## Ag3 Hg1 (#221)
LDA results
elastic constant C44: 46.53 GPa
Poisson's ratio (Hill average): 0.390
longitudinal speed of sound in a polycrystal: 3.628 km/s
transverse speed of sound in a polycrystal: 1.544 km/s
elastic Debye temperature: 202.0 K

## h-tungstic oxide (#191)
PET-OMAD-S (machine-learned potential) results
elastic constant C44: 56.89 GPa
Poisson's ratio (Hill average): 0.240
longitudinal speed of sound in a polycrystal: 7.128 km/s
transverse speed of sound in a polycrystal: 4.169 km/s
elastic Debye temperature: 557.5 K
experiment: WO3 (phase not stated): Debye temperature = 380 K (1 to 55 K, calorimetric, heat capacity)

## Ga1 O6 Pb2 V1 (#123)
PET-MAD-S 1.6 (machine-learned potential) results
elastic constant C44: 106.9 GPa

## AgMg (R-3m)
MACE-MPA-0 (machine-learned potential) results
elastic constant C44: 23.72 GPa
Poisson's ratio (Hill average): 0.327
longitudinal speed of sound in a polycrystal: 3.853 km/s
transverse speed of sound in a polycrystal: 1.952 km/s
elastic Debye temperature: 244.0 K

## C6 Pb1 Si5 (#156)
PET-MAD-S 1.6 (machine-learned potential) results
elastic constant C44: 110.1 GPa

## Ag1 Cu1 Pt1 (#156)
EAM (force field) results
elastic constant C44: 40.35 GPa
Poisson's ratio (Hill average): 0.346
longitudinal speed of sound in a polycrystal: 3.903 km/s
transverse speed of sound in a polycrystal: 1.895 km/s
elastic Debye temperature: 260.7 K

## Ag1 Mg1 P1 (#189)
PBE results
elastic constant C44: 11.78 GPa

## Al4 S2 Se1 Te1 (#156)
SevenNet-l3i5+D3(BJ) (machine-learned potential) results
elastic constant C44: 4.94 GPa

## As1 P1 Rb6 (#187)
PET-OMat-S (machine-learned potential) results
elastic constant C44: 4.02 GPa

## In4 N1 P2 Sb1 (#160)
MACE-MPA-0 (machine-learned potential) results
elastic constant C44: 17.08 GPa
Poisson's ratio (Hill average): 0.358
Vickers hardness (empirical estimate): 2.904 GPa
longitudinal speed of sound in a polycrystal: 4.057 km/s
transverse speed of sound in a polycrystal: 1.906 km/s
elastic Debye temperature: 216.3 K

## LiAg4Sb2 (R-3m)
PET-MAD-S 1.6 (machine-learned potential) results
elastic constant C44: 4.12 GPa
Poisson's ratio (Hill average): 0.414
longitudinal speed of sound in a polycrystal: 2.664 km/s
transverse speed of sound in a polycrystal: 1.022 km/s
elastic Debye temperature: 126.4 K

## bcc tantalum metal, P = 2 GPa
r2SCAN results
elastic constant C44: 83.09 GPa
Poisson's ratio (Hill average): 0.345
longitudinal speed of sound in a polycrystal: 4.302 km/s
transverse speed of sound in a polycrystal: 2.095 km/s
elastic Debye temperature: 267.5 K
experiment: Ta (Im-3m) at ambient pressure: C44 = 82.6 GPa (single crystal), longitudinal speed of sound = 4.1 km/s (polycrystal, 293 K), transverse speed of sound = 2.03 km/s, Debye temperature = 230 K (approximate value); Ta (bcc, Im-3m) at ambient pressure: Poisson's ratio = 0.342